Simulation summary

1. amorphous silicon oxycarbide with 9% C and no H (modelled as Si42C10O64), reaction Si-C + NH3 → Si-NH2 + H-C of one molecule with one Si-C bond, at one 2.05 Å bond picked for a low transition state, with the attacked Si bonded to 2 O and 2 C, and the leaving C to 4 Si at angles of 100°, 101° and 113° to the bond: rev-vdW-DF2 on r2SCAN+rVV10 geometries (remark: not checked against measurements; the glass is a bond-switching model) pre-reactive complex energy relative to the separated reactants (free molecule and empty glass) -0.70 eV
2. amorphous Si28B24N54C8H10 cell representing SiBCN with 8 at.% H, reaction B-N + NH3 → B-NH2 + H-N of one molecule with one B-N bond, one typical scissile bond of 1.58 Å, first coordination shell of the attacked B: 3 N, of the leaving N: 3 B, 1 Si at 103°, 106° and 136° from the bond: PBE0-D3(BJ) on r2SCAN+rVV10 geometries (remark: not checked against measurements; the glass is a bond-switching model; other bonds change too; this glass's gap and easiest reactions may be those of defects) pre-reactive complex energy relative to the separated reactants (free molecule and empty glass) -0.55 eV